Calculations on MgZn2SiO5 (P4/nmm) with rigid-ion Morse (force field) (remark: doubtful: the cell and its end members may not have kept one structure) yield an alloy formation enthalpy from the P4/nmm parent compounds Zn3SiO5 and Mg3SiO5 of 14.33 meV atom⁻¹.